{"formula": "Ti3TaC", "sg": "C2/m", "xc": "the Boltzmann equation for a metal (on r2SCAN's electron-phonon coupling, with PBEsol's spin-orbit correction)", "electron mean free path λ at 300 K (r2SCAN, with any SOC correction) [nm]": 1.2, "phonon-limited electrical resistivity at 300 K (r2SCAN, including any spin-orbit correction) [μΩ·cm]": 167.92, "line resistivity at 8 nm linewidth and 300 K (square cross-section, r2SCAN with any spin-orbit coupling correction) [μΩ·cm]": 164.0, "τ_Drude(300 K) [fs]": 5.65, "r2SCAN electrical resistivity anisotropy ratio (max/min, including any SOC correction)": 1.57, "electrical resistivity due to phonon scattering at 300 K in the direction of highest conductivity (r²SCAN plus any spin-orbit coupling correction) [μΩ·cm]": 140.61}